{"compound": "C8H12O2", "space_group": "P21/c, monoclinic", "method": "r2SCAN+rVV10", "formation energy per atom [eV atom⁻¹]": -0.24}